Calculated properties

crystal, system, theory, remark, result
reaction of Si(OH)2F–OSiH3 (model compound for SiO2) with H3PO4 and the H3O⁺ ion that cleaves the Si–O linkage in water, "with 3 extra waters treated explicitly, 1 mol L⁻¹ preassembled etchant, via an associative path other than the lowest path identified", PBE0-D3(BJ)/SMD//B3LYP-D4, this method missed its lab check, "free energy of activation ΔG_act (25 °C, max. rise from reactants or any prior minimum) 70.9 kJ mol⁻¹"
aqueous-phase H2SO5 oxidation of the SiH(OH)2-SiH3 cluster model of Si at its Si-Si bond, "3 more explicit waters, c(etchant) = 1 mol/L, etchant preassembled, oxidation in one step", r2SCAN-D4/SMD//B3LYP-D4, this method missed its lab check, "free energy of activation ΔG_act (25 °C, max. rise from reactants or any prior minimum) 60.3 kJ mol⁻¹; log10 k (Eyring, per bond, k in s⁻¹, 25 °C, 1 M preassociated etchant) 2.2"
F⁻-mediated splitting of Si(OSiH3)(OH)2-OSiH3 (SiO2 model cluster) at its Si–O bond under aqueous conditions, "no further explicit solvent waters, etchant at 1 M, associative pathway", DLPNO-CCSD(T)/CBS//B3LYP-D4 plus ωB97M-V/SMD solvation, this method missed its lab check; with so few waters the barrier may be far off, "free energy of activation ΔG_act (25 °C, max. rise from reactants or any prior minimum) 43.7 kJ mol⁻¹; log10 of the pseudo-first-order Eyring rate constant per bond in s⁻¹ at 25 °C and 1 mol/L etchant 5.1"
H3PO4-aided Si-O hydrolysis step in aqueous etching of Ga silicate (cluster model SiF3-OGa(OH)2(H2O)), "3 additional explicit water molecules, 1 M etchant, associative mechanism", ωB97M-V/SMD//B3LYP-D4, "this method missed its lab check; the vibrations don't confirm a saddle; the metal has fewer neighbors than in many solids, so may react far more easily than its film; the metal may hold too few waters; forms with a further bridge, which can be much lower, were left out", largest free energy barrier at 25 °C measured from the reactants or any preceding on- or off-pathway minimum 31.4 kJ mol⁻¹; log10 of the pseudo-first-order Eyring rate constant per bond in s⁻¹ at 25 °C and 1 mol/L etchant 7.3
aqueous reaction in which H3PO4 breaks the Sn-O bond of the Sn(OH)3-OSn(OH)2CH3 cluster (a model for a tin-oxo metal oxide resist), "explicit solvation by 3 extra H2O, etchant conc. 1 M, alternate mechanism to the lowest found, via initial addition of the new ligand to the metal", ωB97M-V/C-PCM//B3LYP-D4, "this method missed its lab check; rough, as a constrained structure stands in for a saddle; the metal has fewer neighbors than in many solids, so may react far more easily than its film; the metal may hold too few waters; ωB97M-V's barriers on metals are below measured ones; forms with a further bridge, which can be much lower, were left out", "free energy of activation ΔG_act (25 °C, max. rise from reactants or any prior minimum) 51.1 kJ mol⁻¹"
"In(OH)2(H2O)–AsH2 + H2O (aqueous In–As cleavage, InAs cluster model)", "pure-water hydrolysis, 6 explicit water molecules added", ωB97M-V/SMD//B3LYP-D4, "this method missed its lab check; the metal has fewer neighbors than in many solids, so may react far more easily than its film; the metal may hold too few waters; ωB97M-V's barriers on metals are below measured ones", "free energy of activation ΔG_act (25 °C, max. rise from reactants or any prior minimum) 105.0 kJ mol⁻¹; base-10 logarithm of the per-bond Eyring rate (s⁻¹) in neat water at 25 °C -5.6"
oxidation of the Si–Si bond in the silicon cluster model SiH2F-SiH3 by ClO⁻ in aqueous solution, "1 M etchant, +3 explicit H2O, multi-step oxidation", DLPNO-CCSD(T)/CBS//B3LYP-D4 plus ωB97M-V/SMD solvation, "this method missed its lab check; rough, as its top isn't a saddle; only the oxidant's O transfer was searched, and its Cl transfer may be much faster", "free energy of activation ΔG_act (25 °C, max. rise from reactants or any prior minimum) 44.6 kJ mol⁻¹; log10 of the pseudo-first-order Eyring rate constant per bond in s⁻¹ at 25 °C and 1 mol/L etchant 5.0"
aqueous reaction of the OH⁻ ion with GeF3–OSi(OH)3 (a molecular model of germanium silicate) to cleave the Ge–O linkage, "3 additional explicit water molecules, 1 M etchant, associative mechanism", LC-ωPBE-D3(BJ)/SMD//B3LYP-D4, this method missed its lab check, "free energy of activation ΔG_act (25 °C, max. rise from reactants or any prior minimum) 39.3 kJ mol⁻¹; log10 of the pseudo-first-order Eyring rate constant per bond in s⁻¹ at 25 °C and 1 mol/L etchant 5.9"
oxidation of the Ge–Si bond in Ge(OH)3-SiH3 (a cluster model of SiGe) by aqueous H2O2 in the presence of HCl, "multi-step oxidation pathway, 3 extra explicit waters, 1 mol L⁻¹ pre-associated etchant", LC-ωPBE-D3(BJ)/SMD//B3LYP-D4, this method missed its lab check; ωB97M-V's barriers for Ge and SiGe are far above those from measured etch rates, "largest free energy barrier at 25 °C measured from the reactants or any preceding on- or off-pathway minimum 109.8 kJ mol⁻¹; log10 k (Eyring, per bond, k in s⁻¹, 25 °C, 1 M preassociated etchant) -6.4"
Si–N bond-breaking reaction between OH⁻ and a cluster mimicking silicon nitride (Si(OH)3-NHSiH3) under aqueous conditions, "cluster-continuum, 1 added explicit waters, etchant at 1 M, addition–elimination via an adduct", DLPNO-CCSD(T)/CBS//B3LYP-D4 plus ωB97M-V/SMD solvation, this method missed its lab check; with so few waters the barrier may be far off; ωB97M-V's Si-N barriers are far below those from measured etch rates, "free energy of activation ΔG_act (25 °C, max. rise from reactants or any prior minimum) 54.6 kJ mol⁻¹; log10 of the pseudo-first-order Eyring rate constant per bond in s⁻¹ at 25 °C and 1 mol/L etchant 3.2"
reaction of HF2⁻(aq) with the low-k SiOCH model cluster Si(CH3)(OH)2-OSiH3 that cleaves the Si–O bond, "cluster-continuum, 1 added explicit waters, etchant at 1 M, addition–elimination via an adduct", ωB97M-V/C-PCM//B3LYP-D4, this method missed its lab check; with so few waters the barrier may be far off, "free energy of activation ΔG_act (25 °C, max. rise from reactants or any prior minimum) 55.4 kJ mol⁻¹; log10 of the pseudo-first-order Eyring rate constant per bond in s⁻¹ at 25 °C and 1 mol/L etchant 3.1"
HF-induced cleavage of the Si-C bond of SiF3-C2H5 in water (cluster model of an as-deposited or plasma-treated low-k film), "3 additional explicit water molecules, 1 M etchant, associative mechanism", PBE0-D3(BJ)/SMD//B3LYP-D4, this method missed its lab check, "free energy of activation ΔG_act (25 °C, max. rise from reactants or any prior minimum) 134.1 kJ mol⁻¹; log10 of the pseudo-first-order Eyring rate constant per bond in s⁻¹ at 25 °C and 1 mol/L etchant -10.7"
the aqueous cleavage of the Si-O bond of Si(OH)3-OSi(CH3)3 (a cluster model of a silylated oxide or low-k film) by HF with H3O⁺, "3 further explicit waters, etchant at 1 mol/L, its parts already together, associative path", ωB97M-V/C-PCM//B3LYP-D4, this method missed its lab check, "free energy of activation ΔG_act (25 °C, max. rise from reactants or any prior minimum) 75.5 kJ mol⁻¹; log10 k (Eyring, per bond, k in s⁻¹, 25 °C, 1 M preassociated etchant) -0.4"
the aqueous cleavage of the Hf-O bond of Hf(OH)3-OZr(OH)3 (a cluster model of doped or mixed HfO2) by water, "3 further explicit waters, in pure water, hydrolysis", LC-ωPBE-D3(BJ)/SMD//B3LYP-D4, "this method missed its lab check; the metal has fewer neighbors than in many solids, so may react far more easily than its film; the metal may hold too few waters; ωB97M-V's barriers on metals are below measured ones; forms with a further bridge, which can be much lower, were left out", "free energy of activation ΔG_act (25 °C, max. rise from reactants or any prior minimum) 53.7 kJ mol⁻¹; base-10 logarithm of the per-bond Eyring rate (s⁻¹) in neat water at 25 °C 3.4"
Mo-N bond-breaking reaction in wet etching of an oxidized molybdenum nitride surface (modeled as the cluster MoO2(OH)-NHMoO2OH) by aqueous HCl, "3 additional explicit water molecules, 1 M preassociated etchant, incoming ligand binds to the metal first", LC-ωPBE-D3(BJ)/SMD//B3LYP-D4, "this method missed its lab check; the metal has fewer neighbors than in many solids, so may react far more easily than its film; the metal may hold too few waters; ωB97M-V's barriers on metals are below measured ones; forms with a further bridge, which can be much lower, were left out", "free energy of activation ΔG_act (25 °C, max. rise from reactants or any prior minimum) 26.1 kJ mol⁻¹; log10 k (Eyring, per bond, k in s⁻¹, 25 °C, 1 M preassociated etchant) 8.2"
"Si nitride Si-N scission by H3PO4 (Si(OH)3-NHSi(NH2)3 cluster, aqueous phase)", "3 extra explicit H2O, [etchant] = 1 M, associative alternative to the lowest pathway found", r2SCAN-D4/SMD//B3LYP-D4, this method missed its lab check; ωB97M-V's Si-N barriers are far below those from measured etch rates, "free energy of activation ΔG_act (25 °C, max. rise from reactants or any prior minimum) 51.7 kJ mol⁻¹"